Calculated properties

A (010) slab of NiSi2P3 (about 11 Å thick (on the ordered crystal's own axes), with Sb for the outermost P) was studied in DFT-LDA, where its workfunction equals 4.73 eV. Within HSEsol, vanadium incorporated on the Ti sublattice in Pb2ZrTiO6 (PZT 50/50) (P4mm, #99) (1 in 4) (remark: doubtful) is found to have a calculated largest Eg near the Fermi energy of 2.881 eV. Br incorporated on the Te sublattice (next to 2 Mo and 1 W) in a sheet of ordered W0.5Mo0.5Te2 (4.17% Br) was studied in DFT (PBEsol), where its thickness d from the bottommost to the topmost atom equals 3.653 angstrom, its average distance from the dopant site to its 3 nearest neighbors equals 2.583 angstrom and its relative change in area per atom equals 0.075 %. Within optB88-vdW, the (110) CoNiGeSi surface (P4mm, #99) (6.6 Å film) is found to have a workfunction of 4.69 eV. PdS2 (palladium disulfide) (Pbca, #61) was studied in DFT-LDA (remark: doubtful), where its density of states within about 0.4 eV of the Fermi energy equals 0.204 states/eV per atom. A (010) slab of TiSi (titanium monosilicide) (Cmmm, #65) (10.3 Å film) was studied in DFT (PBEsol), where its workfunction equals 3.73 eV. A neutral As interstitial in InGa2AsSb2 (P3m1, #156) (24-atom cell) was studied in DFT (PBEsol), where its maximum atomic displacement in the host lattice equals 1.478 angstrom. Within DFT-LDA, the (110) B2 ruthenium aluminide surface (Pm-3m, #221) (12.5 Å film) is found to have a mean NN distance of 2.548 angstrom, an extent of the slab's atomic coordinates along the surface normal of 10.44 angstrom and a minimum atomic pair distance r_min of 2.541 angstrom.